| Compound | Space group | System | measured | Method | Remark | Calculated E<sub>gap</sub> [eV] |
|---|---|---|---|---|---|---|
| tetragonal CHf<sub>4</sub>N<sub>3</sub> | I4/mmm, No. 139 | - | - | OFR2 | - | 0.00 |
| cubic Ag<sub>4</sub>AlSc | F-43m, No. 216 | on the lattice of ScCu4Al | - | HSE06 hybrid DFT | - | 0.00 |
| cubic Co<sub>3</sub>NPt | Pm-3m, No. 221 | +1% biaxial strain in the (001) plane | - | vdW-DF-cx | - | 0.00 |
| monoclinic Ca<sub>4</sub>SSe<sub>7</sub>Si<sub>2</sub> | Pm, No. 6 | +0.8% biaxial strain in the (100) plane | - | PBEsol0 | - | 4.00 |
| triclinic PdPtSe<sub>4</sub> | P-1, No. 2 | - | - | HSE06+D3(BJ) | - | 0.00 |
| rhombohedral GaInN<sub>4</sub>Sc<sub>2</sub> | R3m, No. 160 | - | - | HSE06 hybrid DFT | - | 2.12 |
| tetragonal CdMg<sub>2</sub>O<sub>4</sub>Zn | P-4m2, No. 115 | at 6 GPa | - | GW (G₀W₀@r2SCAN) | - | 3.40 |
| cubic Cl<sub>6</sub>Cs<sub>2</sub>PbSr | Fm-3m, No. 225 | on the lattice of Cs2SrCdCl6 | - | DD-RSH-CAM | - | 6.50 |
| Ga4SiO8 | C2/m | +1.5% biaxial strain in the (001) plane | - | HISS | - | 5.55 |
| monoclinic Ca<sub>2</sub>GaPt<sub>2</sub> | C2/m, No. 12 | - | - | HISS | - | 0.00 |
| tetragonal Al<sub>6</sub>Nb<sub>2</sub>Ni<sub>3</sub>Rh | I4mm, No. 107 | - | - | HSE06 hybrid DFT | - | 0.00 |
| tetragonal Be<sub>2</sub>P<sub>4</sub>SiSn | I-4, No. 82 | +3% biaxial strain in the (001) plane, other dimensions held | - | r2SCAN meta-GGA | - | 1.34 |
| hexagonal InFeO3 | P63/mmc | at 12 GPa | - | PBEsol+DMFT | not the ground state | 2.81 |
| AgInSe2 | Pmn21 | - | AgInSe2 (chalcopyrite, I-42d): band gap = 1.2 eV (298 K) | HSE06 hybrid DFT | - | 0.00 |
| monoclinic In<sub>3</sub>S<sub>2</sub>Se<sub>2</sub> | C2/m, No. 12 | -4.5% biaxial strain in the (001) plane, other dimensions held | - | HSE06 hybrid DFT | - | 0.00 |
| AlN | F-43m | at 6 GPa | AlN (zincblende, F-43m) at ambient pressure: band gap = 5.34 eV | DFT (PBEsol) | - | 3.20 |
| triclinic AsFS<sub>3</sub>Se<sub>2</sub> | P1, No. 1 | - | - | HISS | - | 1.92 |
| trigonal Ba<sub>3</sub>HfO<sub>9</sub>Zr<sub>2</sub> | P-3m1, No. 164 | +2.25% shear strain between [0001] and [11-20] | - | SCAN0 | - | 5.86 |
| trigonal MgPb<sub>2</sub>Se<sub>3</sub> | P-3m1, No. 164 | +2.4% biaxial strain in the (0001) plane, other dimensions held | - | DFT (PBEsol) | - | 0.45 |
| hexagonal GeNiSc | P6<sub>3</sub>mc, No. 186 | on the lattice of ScNiSn | - | DFT-LDA | - | 0.00 |
| cubic CsO<sub>3</sub>Ta | Pm-3m, No. 221 | - | - | DFT-LDA | - | 1.74 |
| rhombohedral Te<sub>2</sub>W | R3m, No. 160 | +3% biaxial strain in the (0001) plane, other dimensions held | Te2W (1T'): band gap = 0.06 eV (monolayer, film, epitaxial, approximate, spin-orbit gap, STS and ARPES) | rev-vdW-DF2 | - | 0.51 |
| monoclinic Mg<sub>2</sub>N<sub>3</sub>Nb | C2/c, No. 15 | - | - | DD-r2SCANH | - | 2.79 |
| Sc3RhAl3Si2 | P-62m | - | - | DFT (PBEsol) | - | 0.00 |
| ScZrRuCo | P4mm | - | - | HSE06 hybrid DFT | - | 0.00 |
| rhombohedral CdGaInO<sub>4</sub> | R3m, No. 160 | on the lattice of InGaZnO4 | - | GW (G₀W₀@r2SCAN) | - | 2.63 |
| Y2Pt2Cu | Immm | - | - | r2SCAN meta-GGA | - | 0.00 |
| monoclinic GeI<sub>2</sub>Sr<sub>4</sub>Te | P2/m, No. 10 | +3% uniaxial strain along [100], other dimensions held | - | PBEsol+D3(BJ) | - | 0.00 |
| orthorhombic HgS | Pmmn, No. 59 | on the lattice of HgSe | unstrained HgS (hexagonal, P3121): band gap = 2.0 eV (300 K) | HSE06 hybrid DFT | - | 0.77 |
| monoclinic Ba<sub>2</sub>Ga<sub>4</sub>Se<sub>3</sub>Te<sub>5</sub> | Pm, No. 6 | - | - | DFT (PBEsol) | - | 0.80 |
| AlB2N3 | P3m1 | -1% biaxial strain in the (11-20) plane | - | GW (G₀W₀@r2SCAN) | - | 4.78 |
| rhombohedral Mg<sub>2</sub>Pb<sub>2</sub>S<sub>3</sub>Se | R3m, No. 160 | - | - | r2SCAN+rVV10 | - | 1.37 |